Calculated properties

(3 1 1) cubic TaV4W surface (space group F-43m, #216), top layer Ta, then 3 V by r2SCAN → workfunction 4.07 eV
(1 0 0) tetragonal PdAuZn2 surface (space group P4/mmm, #123), top layer a half layer of Zn, then PdAu by r2SCAN → workfunction 4.10 eV
(01-12) rhombohedral Sc2Co3Ir surface (space group R-3m, #166), top layer 2 Co, then Sc by r2SCAN → workfunction 4.06 eV
(0 0 1) tetragonal Fe5B2P surface (space group I4/mcm, #140), top layer 2 Fe, then FeB2 by r2SCAN → workfunction 4.18 eV
PdP3 (space group Im-3), (211) surface, ending in P over P and 2 Pd by r2SCAN → workfunction 4.68 eV
(0001) Mn5Si3-type Nb5Si3 surface, top layer Nb3Si3, then 2 Nb by r2SCAN → workfunction 4.49 eV
(1 0 1) orthorhombic MnAl surface (space group Pmma, #51), top layer a half layer of Al, then a half layer of Al and Mn by r2SCAN → workfunction 4.40 eV
(1 0 0) tetragonal BiInTaO6 surface (space group P42nm, #102), top layer O, then 2 O by r2SCAN → workfunction 7.12 eV
(1 1 1) cubic TmNiBi surface (space group F-43m, #216), top layer Tm, then Ni by r2SCAN → workfunction 3.29 eV
(0 1 1) orthorhombic Cu7Ag surface (space group Pmmm, #47), top layer Cu, then Cu, Cu and Ag by r2SCAN → workfunction 4.40 eV
(0 0 1) monoclinic Ba3Ge2N2 surface (space group P21/m, #11), top layer BaGe, then BaGe by r2SCAN+rVV10 → workfunction 2.80 eV
(1 1 1) cubic Fe2TiSi surface (space group Fm-3m, #225), top layer Fe, then Si by r2SCAN → workfunction 3.99 eV